Calculated properties

1. Ta₂MoN₃ [P6̄m2]: PET-OMat-S (machine-learned potential) lowest optical phonon at the zone centre (negative if imaginary) 111.3 cm⁻¹
2. ZrCuGa [Pnma]: MACE-MPA-0 (machine-learned potential) lowest optical phonon at the zone centre (negative if imaginary) 68.24 cm⁻¹
3. AgInSn [R3m]: DFT (PBEsol) lowest optical phonon at the zone centre (negative if imaginary) 43.87 cm⁻¹
4. PtAuAg₂ [R3̄m]: DFT (PBEsol) lowest optical phonon at the zone centre (negative if imaginary) 39.00 cm⁻¹
5. CoNiZnGe [F4̄3m]: DFT (PBEsol) lowest optical phonon at the zone centre (negative if imaginary) 165.6 cm⁻¹
6. Mo₂S₂SeTe [Pm]: MACE-MPA-0+D3(BJ) (machine-learned potential) lowest optical phonon at the zone centre (negative if imaginary) 89.09 cm⁻¹
7. Co₄Ni [Immm]: PET-OMat-S (machine-learned potential) lowest optical phonon at the zone centre (negative if imaginary) 114.7 cm⁻¹
8. Y₃PdAl₃Si₂ [P6̄2m]: PET-OMat-S (machine-learned potential) lowest optical phonon at the zone centre (negative if imaginary) 116.2 cm⁻¹
9. Ag₃Zn₃In [P6₃/m]: MACE-MPA-0 (machine-learned potential) lowest optical phonon at the zone centre (negative if imaginary) 54.06 cm⁻¹
10. Sr4RhAg2 [C2/m]: MACE-MPA-0 (machine-learned potential) lowest optical phonon at the zone centre (negative if imaginary) 45.34 cm⁻¹
11. Mn₂TiS₄ [C2/m]: r2SCAN meta-GGA (remark: doubtful) lowest optical phonon at the zone centre (negative if imaginary) 95.97 cm⁻¹
12. strontium monofluorophosphate (SrPO₃F) [P2₁/c]: SevenNet-0 (machine-learned potential) lowest optical phonon at the zone centre (negative if imaginary) 68.59 cm⁻¹
13. LaIr2In2 [I4/mmm]: DFT (PBEsol) lowest optical phonon at the zone centre (negative if imaginary) 66.36 cm⁻¹
14. Hg₂Zn₃Se₅ [Imm2]: Stillinger-Weber (force field) lowest optical phonon at the zone centre (negative if imaginary) 43.27 cm⁻¹
15. RbCuFCl2 [I4/mcm]: PET-MAD-S 1.6 (machine-learned potential) lowest optical phonon at the zone centre (negative if imaginary) -34.71 cm⁻¹
16. NbW6Mo5 [Immm]: PET-OMAD-S (machine-learned potential) lowest optical phonon at the zone centre (negative if imaginary) 120.2 cm⁻¹
17. Hf2PtSi2 [P4/mbm]: PET-OMat-S (machine-learned potential) lowest optical phonon at the zone centre (negative if imaginary) 63.99 cm⁻¹
18. CaRu4Ge6 [I-42m]: MACE-MPA-0 (machine-learned potential) lowest optical phonon at the zone centre (negative if imaginary) 79.30 cm⁻¹
19. Pb₃SnS₃Se [R3m]: DFT (PBEsol) lowest optical phonon at the zone centre (negative if imaginary) 35.62 cm⁻¹
20. CdSb₂ [P3̄m1]: DFT (PBEsol) lowest optical phonon at the zone centre (negative if imaginary) 95.13 cm⁻¹
21. Y2Cr2CSi2 [C2/m]: DFT (PBEsol) lowest optical phonon at the zone centre (negative if imaginary) 156.9 cm⁻¹
22. Ni₂CuIn₂ [P3m1]: DFT (PBEsol) lowest optical phonon at the zone centre (negative if imaginary) 77.32 cm⁻¹
23. Zr₂Sn [I4/mmm]: DFT (PBEsol) lowest optical phonon at the zone centre (negative if imaginary) 158.4 cm⁻¹
24. Co₂Pd₃Ni₄ [C2/m]: PET-OMat-S (machine-learned potential) lowest optical phonon at the zone centre (negative if imaginary) 123.8 cm⁻¹